- La5Pb3As in P63/mcm: r2SCAN reflectance at 450 nm 41 %, reflectance at 550 nm 47 %, reflectance at 633 nm 46 %, reflectance at 650 nm 45 %
- MgPd₄Pt in Cmmm: r2SCAN reflectance at 450 nm 63 %, reflectance at 550 nm 66 %, reflectance at 633 nm 69 %, reflectance at 650 nm 70 %